Simulation summary

- orthorhombic Np₃Se₅ (space group Pnma): r2SCAN Np 6d orbital occupancy per atom 2.0, Np 5f orbital occupancy per atom 4.1, mean energy of the filled neptunium 5f states measured from the valence band edge -0.82 eV, Se 4p orbital occupancy per atom 4.4, mean energy of the filled selenium 4p states measured from the valence band edge -2.75 eV
- tetragonal LiLaSb₂ (space group P4/nmm): r²SCAN+rVV10 La 5d orbital occupancy per atom 2.1, centre of gravity of the occupied La 5d states with respect to the Fermi energy -2.06 eV, La 4f orbital occupancy per atom 0.2, centre of gravity of the occupied La 4f states with respect to the Fermi energy -1.05 eV, Sb 5s orbital occupancy per atom 1.6, centre of gravity of the occupied Sb 5s states with respect to the Fermi energy -8.65 eV
- orthorhombic ordered Sr₀.₅Ca₀.₅CO₃ (space group Pmc2₁): r2SCAN C 2p orbital occupancy per atom 1.4, mean energy of the filled carbon 2p states measured from the valence band edge -5.92 eV, O 2p orbital occupancy per atom 4.9, mean energy of the filled oxygen 2p states measured from the valence band edge -3.05 eV
- orthorhombic SrCuCrSe₃ (space group Cmcm): r2SCAN Cu 3d orbital occupancy per atom 9.7, centre of gravity of the occupied Cu 3d states with respect to the Fermi energy -2.37 eV, Cr 3d orbital occupancy per atom 4.7, centre of gravity of the occupied Cr 3d states with respect to the Fermi energy -2.60 eV, Se 4p orbital occupancy per atom 5.0, centre of gravity of the occupied Se 4p states with respect to the Fermi energy -3.33 eV
- orthorhombic CaAg₂Sb₂ (space group Cmcm): r2SCAN Ag 4d orbital occupancy per atom 9.9, centre of gravity of the occupied Ag 4d states with respect to the Fermi energy -4.79 eV, Sb 5s orbital occupancy per atom 1.8, centre of gravity of the occupied Sb 5s states with respect to the Fermi energy -9.09 eV, Sb 5p orbital occupancy per atom 3.9, centre of gravity of the occupied Sb 5p states with respect to the Fermi energy -2.41 eV
- tetragonal Hf₄Mn (space group I4/m): r2SCAN Hf 5d orbital occupancy per atom 3.1, centre of gravity of the occupied Hf 5d states with respect to the Fermi energy -1.77 eV, Mn 3d orbital occupancy per atom 6.0, centre of gravity of the occupied Mn 3d states with respect to the Fermi energy -1.40 eV
- tetragonal ScTiRh₂ (space group P4/mmm): r2SCAN Sc 3d orbital occupancy per atom 1.8, centre of gravity of the occupied Sc 3d states with respect to the Fermi energy -2.71 eV, Ti 3d orbital occupancy per atom 2.7, centre of gravity of the occupied Ti 3d states with respect to the Fermi energy -2.99 eV, Rh 4d orbital occupancy per atom 8.4, centre of gravity of the occupied Rh 4d states with respect to the Fermi energy -3.32 eV
- cubic Hf₂MnCo (space group Fm3̄m): r2SCAN Hf 5d orbital occupancy per atom 3.2, centre of gravity of the occupied Hf 5d states with respect to the Fermi energy -2.28 eV, Mn 3d orbital occupancy per atom 6.0, centre of gravity of the occupied Mn 3d states with respect to the Fermi energy -1.18 eV, Co 3d orbital occupancy per atom 7.8, centre of gravity of the occupied Co 3d states with respect to the Fermi energy -2.25 eV
- cubic YScRhIr (space group F4̄3m): r2SCAN Y 4d orbital occupancy per atom 2.2, centre of gravity of the occupied Y 4d states with respect to the Fermi energy -2.91 eV, Sc 3d orbital occupancy per atom 1.7, centre of gravity of the occupied Sc 3d states with respect to the Fermi energy -2.54 eV, Rh 4d orbital occupancy per atom 8.4, centre of gravity of the occupied Rh 4d states with respect to the Fermi energy -2.55 eV
- Nb15Rh (space group Pm-3m): r2SCAN Nb 4d orbital occupancy per atom 4.2, centre of gravity of the occupied Nb 4d states with respect to the Fermi energy -1.72 eV, Rh 4d orbital occupancy per atom 8.1, centre of gravity of the occupied Rh 4d states with respect to the Fermi energy -3.04 eV
- monoclinic BaMnFeF₇ (space group P2₁/c): r²SCAN+U F 2p orbital occupancy per atom 5.7, mean energy of the filled fluorine 2p states measured from the valence band edge -4.32 eV
- SrScPd2Al4 (space group Amm2): r2SCAN Sc 3d orbital occupancy per atom 1.7, centre of gravity of the occupied Sc 3d states with respect to the Fermi energy -1.77 eV, Pd 4d orbital occupancy per atom 9.3, centre of gravity of the occupied Pd 4d states with respect to the Fermi energy -4.00 eV, Al 3p orbital occupancy per atom 2.4, centre of gravity of the occupied Al 3p states with respect to the Fermi energy -2.77 eV
- orthorhombic Zr₃CuO (space group Cmcm): r2SCAN Zr 4d orbital occupancy per atom 3.0, centre of gravity of the occupied Zr 4d states with respect to the Fermi energy -2.01 eV, Cu 3d orbital occupancy per atom 9.6, centre of gravity of the occupied Cu 3d states with respect to the Fermi energy -3.67 eV, O 2p orbital occupancy per atom 4.8, centre of gravity of the occupied O 2p states with respect to the Fermi energy -7.27 eV
- CsAgZnCl4 (space group P21/m): r²SCAN+rVV10 Cs 5p orbital occupancy per atom 6.0, mean energy of the filled cesium 5p states measured from the valence band edge -6.94 eV, Ag 4d orbital occupancy per atom 9.9, mean energy of the filled silver 4d states measured from the valence band edge -1.50 eV, Zn 3d orbital occupancy per atom 10, mean energy of the filled zinc 3d states measured from the valence band edge -5.77 eV
- orthorhombic YSc₅Pt₆ (space group Cmmm): r2SCAN Y 4d orbital occupancy per atom 2.2, centre of gravity of the occupied Y 4d states with respect to the Fermi energy -3.32 eV, Sc 3d orbital occupancy per atom 1.8, centre of gravity of the occupied Sc 3d states with respect to the Fermi energy -3.03 eV, Pt 5d orbital occupancy per atom 9.0, centre of gravity of the occupied Pt 5d states with respect to the Fermi energy -3.76 eV
- monoclinic BiGeTe₃ (space group P2₁/m): r²SCAN+rVV10 Bi 6s orbital occupancy per atom 2.0, centre of gravity of the occupied Bi 6s states with respect to the Fermi energy -10.75 eV, Bi 6p orbital occupancy per atom 2.7, Ge 4s orbital occupancy per atom 1.7, centre of gravity of the occupied Ge 4s states with respect to the Fermi energy -7.79 eV, Ge 4p orbital occupancy per atom 2.3
- triclinic C₉H₇IN₂O (space group P1̄): r²SCAN+rVV10 C 2p orbital occupancy per atom 2.7, mean energy of the filled carbon 2p states measured from the valence band edge -5.08 eV, H 1s orbital occupancy per atom 0.6, mean energy of the filled hydrogen 1s states measured from the valence band edge -5.73 eV, O 2p orbital occupancy per atom 4.6, mean energy of the filled oxygen 2p states measured from the valence band edge -3.14 eV
- Fe3Ni2Pt4 (space group C2/m): r2SCAN Fe 3d orbital occupancy per atom 6.5, centre of gravity of the occupied Fe 3d states with respect to the Fermi energy -3.57 eV, Ni 3d orbital occupancy per atom 8.8, centre of gravity of the occupied Ni 3d states with respect to the Fermi energy -2.01 eV, Pt 5d orbital occupancy per atom 9.0, centre of gravity of the occupied Pt 5d states with respect to the Fermi energy -3.84 eV
- Ba3NiSn2O9 (space group P-3m1): r²SCAN+U Ba 5p orbital occupancy per atom 5.9, centre of gravity of the occupied Ba 5p states with respect to the Fermi energy -10.04 eV, Ni 3d orbital occupancy per atom 8.0, centre of gravity of the occupied Ni 3d states with respect to the Fermi energy -3.39 eV, Sn 5s orbital occupancy per atom 0.6, centre of gravity of the occupied Sn 5s states with respect to the Fermi energy -6.75 eV
- hexagonal Hf₆PdTe₂ (space group P6̄2m): r2SCAN Hf 5d orbital occupancy per atom 3.2, centre of gravity of the occupied Hf 5d states with respect to the Fermi energy -2.25 eV, Pd 4d orbital occupancy per atom 9.0, centre of gravity of the occupied Pd 4d states with respect to the Fermi energy -4.62 eV, Te 5s orbital occupancy per atom 1.5, centre of gravity of the occupied Te 5s states with respect to the Fermi energy -13.63 eV
- Sr2Pd6AlSi (space group C2/m): r2SCAN Pd 4d orbital occupancy per atom 9.5, centre of gravity of the occupied Pd 4d states with respect to the Fermi energy -2.97 eV, Al 3p orbital occupancy per atom 2.3, centre of gravity of the occupied Al 3p states with respect to the Fermi energy -2.65 eV, Si 3p orbital occupancy per atom 2.9, centre of gravity of the occupied Si 3p states with respect to the Fermi energy -3.53 eV
- rhombohedral AgCN (space group R3m): r²SCAN+rVV10 Ag 4d orbital occupancy per atom 9.7, mean energy of the filled silver 4d states measured from the valence band edge -2.66 eV, C 2p orbital occupancy per atom 2.5, mean energy of the filled carbon 2p states measured from the valence band edge -3.99 eV, N 2p orbital occupancy per atom 3.7, mean energy of the filled nitrogen 2p states measured from the valence band edge -4.29 eV
- Ti8Ge2Sb (space group C2/m): r2SCAN Ti 3d orbital occupancy per atom 3.0, centre of gravity of the occupied Ti 3d states with respect to the Fermi energy -1.44 eV, Ge 4s orbital occupancy per atom 1.4, centre of gravity of the occupied Ge 4s states with respect to the Fermi energy -9.34 eV, Ge 4p orbital occupancy per atom 3.3, centre of gravity of the occupied Ge 4p states with respect to the Fermi energy -3.27 eV
- orthorhombic YbPtSi (space group Pnma): r2SCAN Si 3p orbital occupancy per atom 2.8, centre of gravity of the occupied Si 3p states with respect to the Fermi energy -3.44 eV
- EuNi5 (space group P6/mmm): r2SCAN Eu 5d orbital occupancy per atom 2.3, centre of gravity of the occupied Eu 5d states with respect to the Fermi energy -2.96 eV, Eu 4f orbital occupancy per atom 6.7, centre of gravity of the occupied Eu 4f states with respect to the Fermi energy -0.48 eV, Ni 3d orbital occupancy per atom 8.8, centre of gravity of the occupied Ni 3d states with respect to the Fermi energy -1.97 eV
- monoclinic Ba₆RhP₂Cl₃ (space group C2/m): r²SCAN+rVV10 Cl 3p orbital occupancy per atom 5.8, mean energy of the filled chlorine 3p states measured from the valence band edge -4.58 eV
- orthorhombic LaTiF₆ (space group Immm): r²SCAN+U La 5d orbital occupancy per atom 0.8, mean energy of the filled lanthanum 5d states measured from the valence band edge -6.28 eV, La 4f orbital occupancy per atom 0.2, mean energy of the filled lanthanum 4f states measured from the valence band edge -5.67 eV, Ti 3d orbital occupancy per atom 1.9, mean energy of the filled titanium 3d states measured from the valence band edge -3.66 eV
- monoclinic MnCrSe₄ (space group P2/m): r²SCAN+rVV10 Mn 3d orbital occupancy per atom 5.3, centre of gravity of the occupied Mn 3d states with respect to the Fermi energy -3.31 eV, Cr 3d orbital occupancy per atom 4.8, centre of gravity of the occupied Cr 3d states with respect to the Fermi energy -2.10 eV, Se 4p orbital occupancy per atom 4.4, centre of gravity of the occupied Se 4p states with respect to the Fermi energy -2.88 eV
- tetragonal Mg₃₀AlTiO₃₂ (space group P4/mmm): r²SCAN+U Al 3p orbital occupancy per atom 0.7, mean energy of the filled aluminum 3p states measured from the valence band edge -8.92 eV, Ti 3d orbital occupancy per atom 3.2, mean energy of the filled titanium 3d states measured from the valence band edge -0.92 eV, O 2p orbital occupancy per atom 5.5, mean energy of the filled oxygen 2p states measured from the valence band edge -7.09 eV
- orthorhombic WMo₂Ru₅ (space group Fmm2): r2SCAN W 5d orbital occupancy per atom 4.8, centre of gravity of the occupied W 5d states with respect to the Fermi energy -3.01 eV, Mo 4d orbital occupancy per atom 5.1, centre of gravity of the occupied Mo 4d states with respect to the Fermi energy -2.78 eV, Ru 4d orbital occupancy per atom 7.2, centre of gravity of the occupied Ru 4d states with respect to the Fermi energy -2.86 eV
- rhombohedral ordered Sr₁.₇₅Ca₀.₂₅MnFeO₆ (space group R3m): r²SCAN+U Mn 3d orbital occupancy per atom 4.8, centre of gravity of the occupied Mn 3d states with respect to the Fermi energy -4.09 eV, Fe 3d orbital occupancy per atom 5.6, centre of gravity of the occupied Fe 3d states with respect to the Fermi energy -5.82 eV, O 2p orbital occupancy per atom 5.1, centre of gravity of the occupied O 2p states with respect to the Fermi energy -2.46 eV
- triclinic C₁₅H₆BrF₄N (space group P1̄): r²SCAN+rVV10 C 2p orbital occupancy per atom 2.6, mean energy of the filled carbon 2p states measured from the valence band edge -5.29 eV, H 1s orbital occupancy per atom 0.7, mean energy of the filled hydrogen 1s states measured from the valence band edge -5.97 eV, N 2p orbital occupancy per atom 3.5, mean energy of the filled nitrogen 2p states measured from the valence band edge -3.48 eV